First-principles data

Compound & Space group & Case & Functional & Density of states within about 0.2 eV of the Fermi level [states/eV per atom] \\
\hline
In$_2$Se (0001) surface & P6$_3$/mmc & 11.3 Å thick film & r2SCAN+SOC & 0.270 \\